clinopyroxene MnGeO3(001) surface, film thickness 5.2 Å by EV93 (remark: not the ground state) → net magnetization 1.00 μB/atom
CoS2O6F2 (P-3, no. 147) by LDA+U → net magnetization 0.27 μB/atom
VCo2Ga3(110) surface (P4/mmm, no. 123), film thickness 5.9 Å by r²SCAN (remark: doubtful) → net magnetization 0.42 μB/atom
Fe3Co4, (001) film, about 10 Å thick ({100} on the underlying cubic axes), with Mn for the outermost Co by WC → net magnetization 2.74 μB/atom